Calculated properties

A (010) slab of Pt3Cu7 (No. 12) (7.5 Å thick film) was studied in optPBE-vdW (remark: doubtful: it includes the strain energy of another functional's geometry), where its surface energy equals 1.71 J/m2.

Within WC, Li on the Mg site (site 1 of 2) in CaMg6Y (No. 123) (1-in-24 replacement) (remark: doubtful: it includes the strain energy of another functional's geometry) is found to have a substitution energy of 0.28 eV.